{"compound": "La2O2S", "space_group": "P63/mmc, hexagonal", "method": "r²SCAN", "remark": "without LO-TO splitting", "highest phonon wavenumber at q = 0 (without LO–TO splitting) [cm-1]": 517}
{"compound": "ordered AgSn0.5Ge0.5S2", "space_group": "Pmn21, orthorhombic", "system": "valence-band holes", "method": "r2SCAN+SOC", "Seebeck coefficient at 300 K and a carrier concentration of 1e+18 cm⁻³ [μV/K]": 598, "Seebeck coefficient at 300 K and a carrier concentration of 1e+19 cm⁻³ [μV/K]": 401, "Seebeck coefficient at 300 K and a carrier concentration of 1e+20 cm⁻³ [μV/K]": 208, "Seebeck coefficient at 300 K and a carrier concentration of 1e+21 cm⁻³ [μV/K]": 51}
{"compound": "ScInAs2O8", "space_group": "I-4m2, tetragonal", "method": "r²SCAN", "remark": "signs depend on the cell's orientation", "r51 (electronic contribution) [pm/V]": -0.32, "r13 (electronic contribution) [pm/V]": -0.37}
{"compound": "VBaF7", "space_group": "P21/m, monoclinic", "method": "r²SCAN", "cv at 298 K [J/(g K)]": 0.570}
{"compound": "AgCr3O8", "space_group": "C2/m", "method": "r2SCAN+U", "Ag-projected ⟨ωph⟩ [cm-1]": 92, "Cr-projected ⟨ωph⟩ [cm-1]": 393, "O-projected ⟨ωph⟩ [cm-1]": 444}
{"compound": "SnNi2Zr2", "space_group": "P42/mnm, tetragonal", "method": "r²SCAN", "square root of the per-axis mean-square displacement (MSD) of Zr at 298 K [Å]": 0.072, "square root of the per-axis mean-square displacement (MSD) of Ni at 298 K [Å]": 0.079, "square root of the per-axis mean-square displacement (MSD) of Sn at 298 K [Å]": 0.074}
{"compound": "ordered Mg0.5Cd0.5Se0.5S0.5", "space_group": "R3m, rhombohedral", "system": "valence-band holes", "method": "r2SCAN+SOC", "maximum S²σ/τ at 300 K [×10¹⁰ W/(m K² s)]": 5.6, "maximum S²σ/τ at 600 K [×10¹⁰ W/(m K² s)]": 18, "maximum S²σ/τ at 900 K [×10¹⁰ W/(m K² s)]": 33}
{"compound": "Ag2SeO4", "space_group": "I-42m", "method": "r²SCAN", "averaged Ag self-IFC [N/m]": 59, "averaged Se self-IFC [N/m]": 859, "averaged O self-IFC [N/m]": 232}
{"compound": "RuSr2H6", "space_group": "Fm-3m, cubic", "method": "r²SCAN", "Fröhlich α (electrons)": 2.55, "electron polaron stabilization energy [meV]": 100, "effective mass of the electron polaron [m_e]": 1.2, "averaged LO-phonon energy ELO [meV]": 38}
{"compound": "IrRuMgO6", "space_group": "P-31c, trigonal", "method": "r²SCAN", "F_vib(50 K) [meV per atom]": 73, "F_vib(100 K) [meV per atom]": 72, "F_vib(200 K) [meV per atom]": 66, "F_vib(298 K) [meV per atom]": 53, "F_vib(600 K) [meV per atom]": -21, "F_vib(1000 K) [meV per atom]": -174}
{"compound": "MnVF4", "space_group": "Cmmm", "system": "at 300 K", "method": "r2SCAN+U", "lattice heat conductivity [W/m-K]": 9.7, "isotopically pure lattice thermal conductivity [W/m-K]": 9.7, "lattice thermal conductivity including grain-boundary scattering (100 nm grains) [W/m-K]": 7.5, "thermal diffusivity α (lattice only) [mm²/s]": 3.5, "CV [MJ/(m³ K)]": 2.77, "mode-heat-capacity-weighted average anharmonic linewidth as a percentage of frequency": 2.2}
{"compound": "MgWO4", "space_group": "C2/c", "method": "r2SCAN+rVV10", "F_vib(50 K) [meV per atom]": 76, "F_vib(100 K) [meV per atom]": 75, "F_vib(200 K) [meV per atom]": 66, "F_vib(298 K) [meV per atom]": 51, "F_vib(600 K) [meV per atom]": -29, "F_vib(1000 K) [meV per atom]": -190}